Calculated properties

1. monoclinic zirconium oxide (P2_1/c), Sc(Zr) defect, charge +1, spin 1, about C1 symmetry, nucleus: O with 1 Sc at 2.16 Å and 2 Zr at 2.19 to 2.26 Å, with the most spin: HSE (remark: a lower, rearranged state exists) ¹⁷O A-tensor eigenvalue of smallest magnitude 39.6 MHz, ¹⁷O HFC principal value Aii (second largest in magnitude) 39.9 MHz, ¹⁷O A-tensor eigenvalue of largest magnitude -146 MHz, core-polarization contribution to the ¹⁷O isotropic hyperfine coupling constant 52.5 MHz
2. polar orthorhombic hafnium dioxide (Pca2_1), (Ti(Hf)–C(O)) defect complex, charge +1, spin 1/2, on the O site with 3 Hf at a mean 2.10 Å, about C1 symmetry, nucleus: O with 3 Hf at 2.12 to 2.22 Å and 1 Ti at 2.19 Å, 2.91 Å from the atom with the most spin: HSE (remark: this charge is never the stable one; the electron may be partly the host's own) ¹⁷O A-tensor eigenvalue of smallest magnitude -5.17 MHz, ¹⁷O HFC principal value Aii (second largest in magnitude) -5.31 MHz, ¹⁷O A-tensor eigenvalue of largest magnitude -11.7 MHz, core-polarization contribution to the ¹⁷O isotropic hyperfine coupling constant 1.35 MHz
3. rock-salt magnesia, (Vac(O)–Ti(Mg)) defect complex, charge 0, spin 1, about C4v symmetry, nucleus: O with 6 Mg at 2.09 to 2.12 Å, 3.59 Å from the atom with the most spin, mean of 4 alike: HSE ¹⁷O A-tensor eigenvalue of smallest magnitude -1.74 MHz, ¹⁷O HFC principal value Aii (second largest in magnitude) -1.79 MHz, ¹⁷O A-tensor eigenvalue of largest magnitude -3.93 MHz, core-polarization contribution to the ¹⁷O isotropic hyperfine coupling constant 0.36 MHz